DFT results

[vdW-DF-C09] MnNbVO6 in P1: net magnetic moment = 0.56 μB per atom